According to r2SCAN, Mn3MoHf2 (space group No. 166) has a sizes of spin moments (with spin-orbit coupling, Hf) of 0.47 μB, a sizes of spin moments (with spin-orbit coupling, Mo) of 0.63 μB, a sizes of spin moments (with spin-orbit coupling, Mn) of 2.17 μB and a net spin moment (with spin-orbit coupling) of 3.98 μB per formula unit.